First-principles data

compound & space group & case & functional & remark & result \\
\hline
decomposition step of surface-bound cyclic C(CCH)CCHCHCH to cyclic C(CC)CCHCHCH plus adsorbed H on Al/Ir-terminated IrAl(110) & - & - & rev-vdW-DF2 & not checked against measurements & ΔE$_r$ (each adsorbed species calculated separately) 0.35 eV \\
substrate-free film of 10 cation planes cut parallel to (110) from a halite-type MgO crystal (Fm-3m) & - & 2×2 surface unit cell, area 50 Å², H$_2$O adsorbed on both sides, 5 on each & PBEsol on r²SCAN+rVV10 geometries & not checked against measurements & energy relative to the bulk rock salt (Fm-3m) phase and free H2O at 0 K -94.0 meV per cation \\
gaseous Re(NMe2) & - & name: (dimethylamido)rhenium & CCSD(T)//ωB97X-D3(BJ) & not checked against measurements & IE_v 6.83 eV; vertical electron affinity (VEA) 0.53 eV; EA (adiabatic) 0.78 eV \\
amorphous In-Ga-Zn oxide (In:Ga:Zn = 3:2:1) & - & O atom (bonded to 1 In, 1 Ga and 1 Zn at 1.86 to 2.13 Å), defect-free, quenched sample 1 & LAK on r²SCAN geometries & such values missed their lab check; a learned potential made the glass & C_Q (e²qQ/h) of ¹⁷O 4.78 MHz \\
a-InGaO (In:Ga = 2:1) & - & In atom (neighbours O at 2.08, 2.11, 2.14, 2.29 and 2.31 Å; nearest metal In at 3.06 Å; 2.13 Å from the defect) at an O vacancy (charge +1; the missing O was bonded to 4 In; nearest metals In at 1.9 Å, In at 2.1 Å, In at 2.3 Å, In at 2.5 Å and Ga at 3.4 Å) & r2SCAN & a learned potential made the glass; it may ionize in a larger cell; this form is never the stable one in HSE06 & l = 0 component of the spin population in the atom's PAW augmentation sphere 0.032 electrons; p component of the local spin magnetization in the PAW sphere 0.026 electrons; d component of the site-projected spin magnetisation (PAW sphere) 0.008 electrons \\
low-density non-crystalline InGaZnO$_4$ (mass density 5.53 g/cm³) & - & O atom (bonded to 1 In, 1 Ga and 2 Zn at 1.93 to 2.24 Å), defect-free quenched configuration #3 & r²SCAN with semicore states & such values missed their lab check; a learned potential made the glass & C_Q (e²qQ/h) of ¹⁷O -2.75 MHz \\
gas-phase dissociation Ru(allyl)(CO)⁺ → Ru(CO) + allyl⁺ & - & - & ωB97M-V//ωB97X-D3(BJ) & not checked against measurements & dissociation energy at 0 K 3.89 eV \\
gaseous SbFCl2 & - & name: dichlorofluoroantimony & binary-encounter-Bethe (BEB) theory on Hartree-Fock orbitals with an ωB97M-V threshold & not checked against measurements & electron-impact ionisation rate coefficient for Maxwellian electrons at kT = 2 eV 1.5e-16 m³/s; electron-impact ionisation rate coefficient for Maxwellian electrons at kT = 3 eV 1.5e-15 m³/s; electron-impact ionisation rate coefficient for Maxwellian electrons at kT = 5 eV 1.2e-14 m³/s; electron-impact ionisation rate coefficient for Maxwellian electrons at kT = 10 eV 6.7e-14 m³/s \\
amorphous HfO2 with 6.7 OH per nm² & - & (cyclopentadienyl)tris(dimethylamido)hafnium adsorbed on a full inhibitor layer of bis(dimethylamino)dimethylsilane (bound by SiMe2(NMe2)2 + H* → SiC4H12N* + C2H7N; 1.7 per nm²), less one molecule per cell,, 1.19 nm² cell, gas at 10 Pa & transition-state theory on optB88-vdW//r²SCAN+rVV10 & not checked against measurements; one patch of a glass that a learned potential made; with estimated vibrations & log₁₀ of the equilibrium fractional surface coverage of the undissociated molecule at 250 °C, reactions excluded -0.1 \\
a-InGaO (In:Ga = 3:1) & - & O atom (bonded to 2 In and 1 Ga; 3.85 Å from the defect) at an O vacancy (charge +2; the missing O was bonded to 1 In and 2 Ga; nearest metals Ga at 2.1 Å, In at 2.3 Å, Ga at 2.8 Å, In at 3.4 Å and Ga at 3.4 Å) & HSE06 on r²SCAN geometries & such values missed their lab check; a learned potential made the glass; includes a lasting rearrangement of the glass & C_Q (e²qQ/h) of ¹⁷O 5.38 MHz \\
first TS of the aqueous Ga(OH)$_2$(H$_2$O)-NHGa(OH)$_2$(H$_2$O) + HBr reaction (Ga-N bond breaking, cluster model of GaN) & - & 3 further explicit waters, etchant at 1 mol/L, its parts already together, a path on which the metal first binds the new group; at this point: Ga-Br forms & B3LYP-D4/C-PCM & - & d(Ga–N) for the bond to the leaving group 1.961 Å; imaginary frequency (absolute value) 58 cm-1; d(Ga–Br) of the forming bond 3.180 Å; attack angle relative to the bond to the leaving group 78 degrees \\
β-ZrF4(100) & - & reaction Zr* + 4 F* + 2 Zn(C2H5)2(g) → Zr vacancy + ZrF2(C2H5)2(g) + 2 ZnF(C2H5)(g) at a top Zr atom (originally bonded to 6 F), 1.54 nm² cell & RPBE//r²SCAN+rVV10 & r2SCAN+rVV10 missed its lab check on which materials etch & overall reaction energy, normalised to the number of atoms removed 3.18 eV \\
m-ZrO$_2$ & - & substitutional Ru impurity at the Zr site ($\mathrm{Ru_{Zr}}$), energetically preferred configuration in each charge state & HSE06 & the supercell may bias an open shell's anisotropy; not checked against measurements & rate of change of the formation energy with equibiaxial tensile strain in (001), charge -1, Fermi level at the top of the valence band 20 meV/%; strain sensitivity of the charged-state formation energy at the VBM, q = -1, uniaxial tensile stress along [100], signed per unit tensile strain -37 meV/% \\
amorphous-phase HfAl$_2$O$_5$ & - & one H2O molecule, energetically preferred site in one glass model, centered 2.1 Å from the nearest atom of the unperturbed network, closest approach H–O at 1.38 Å & r²SCAN on r²SCAN+rVV10 geometries & not checked against measurements; a learned potential made the glass; bonds of the glass change; for the intact gas, which may also react with the glass & insertion energy (from the gas phase, negative when bound) -0.19 eV \\
B(OH)$_2$-OSi(OH)$_3$ + H$_2$PO$_4$⁻ reaction in water (B–O cleavage, borosilicate glass cluster model) & - & 1 M etchant, 3 more waters treated explicitly, associative channel & ωB97M-V/SMD//B3LYP-D4 & this method missed its lab check & ΔE$_{el}$(separated reactants → product complex) -63.5 kJ/mol \\
amorphous Si3N4 with 4.3 NH2 and 4.3 NH per nm² & - & reaction N-H* + MoCl5 → N-MoCl4* + HCl at a full inhibitor layer of butanoic acid (bound by nPrCOOH + NH2* → C4H7O2* + NH3; 4.3 per nm²), 1.16 nm² cell, gas at 10 Pa & transition-state theory on rev-vdW-DF2//r²SCAN+rVV10 & not checked against measurements; from a constrained structure, not a true saddle; its edge-sharing tetrahedra may be unusually reactive; one patch of a glass that a learned potential made; the slab has a lower form; with estimated vibrations & log10 γ (γ = reaction probability per collision) at 400 °C -16.5 \\
pair of neutral Cu and Se atoms in vacuum & - & collision: head-on, energy: CM frame, electronic state: lowest found & scalar-relativistic Hartree-Fock & not checked against measurements & internuclear separation at closest approach for E = 1000 eV 0.575 Å; internuclear separation at closest approach for E = 3000 eV 0.3999 Å \\
amorphous In-Ga-Zn-O (In:Ga:Zn = 1:2:1) & - & O atom (bonded to 1 In and 2 Ga; 3.58 Å from the defect) at an O vacancy holding two H (charge +2; as one H on metal and a hydroxyl; the missing O was bonded to 1 Ga and 3 Zn; nearest metals Zn at 1.8 Å, Zn at 1.9 Å, Zn at 2.1 Å, Ga at 2.4 Å and In at 3.4 Å) & LAK on r²SCAN geometries & such values missed their lab check; a learned potential made the glass & C_Q (e²qQ/h) of ¹⁷O 5.20 MHz \\
the gas-phase dissociation MgH(vinyl)⁻ → Mg(vinyl) + H⁻ & - & - & ωB97M-V//ωB97X-D3(BJ) & not checked against measurements & dissociation energy at 0 K 2.37 eV \\
4H-SiC (P63mc) doped with phosphorus to 3.0×10²¹ cm⁻³ (6.25% of the silicon sites) & - & periodic neutral impurity centers of 3m symmetry, pseudo-cubic site with a first shell of 4 C, pristine r2SCAN lattice vectors, non-SOC calculation & TASK on r²SCAN geometries & not checked against measurements; another form is close in energy, and other methods may prefer it; the Fermi level is uncertain & height of the Fermi level above the conduction band bottom 0.457 eV \\
(0001) face of titanium with one iodine atom incorporated substitutionally in its first atomic layer & - & off-site relaxation of I & RPBE on rescaled rev-vdW-DF2 geometries & the same calculation in rev-vdW-DF2 missed its lab check on pure metals; magnetic, but relaxed without spin; metastable, as a structure with a displaced host atom lies lower; reference state: magnetic, but relaxed without spin & energy of the impurity at this site relative to the same kind of site 4.5 Å deep (negative means more stable here) -2.81 eV \\
reaction Ru(chd)(CO)3* → Ru(CO)3* + chd* on Ru(10-15) & - & chd: 1,3-cyclohexadiene & harmonic transition-state theory on r²SCAN+rVV10//rev-vdW-DF2 & the same calculation in rev-vdW-DF2 missed its lab check on barriers; it probably has a faster way to split; DFT didn't follow the whole path & log10 k$_f$(200 °C) in s⁻¹ 5.9; log10 k$_f$(300 °C) in s⁻¹ 7.3; log10 k$_f$(400 °C) in s⁻¹ 8.2; log₁₀(k_−1/s⁻¹), reverse step, per site with θ = 1 for each reacting adsorbate, T = 300 °C -10.8; reactive sticking coefficient at 300 °C (log10) 0.0 \\
Ta3N5 & Cmcm & La on Ta's site, on the 8f site with 6 N neighbours at a mean 2.09 Å, with the pure elements as reservoirs & r²SCAN with HSE06 band edges & not checked against measurements & formation energy (E$_F$ = E$_g$/2) 2.79 eV; thermodynamically stable charge state at E$_F$ = E$_{VBM}$ + E$_g$/2 0.00 e \\
single Fe atom on a pristine 2D InSe sheet, one monolayer thick and freestanding & - & at the top of the penetration barrier & r²SCAN+rVV10 & - & vertical distance from the sheet midplane 1.73 Å; Bader partial charge of iron 0.40 e; Hirshfeld moment on Fe 2.50 μ_B; total spin moment M$_{tot}$ 2 μ_B; shortest Fe–Se interatomic distance 2.38 Å; shortest Fe–In interatomic distance 2.50 Å \\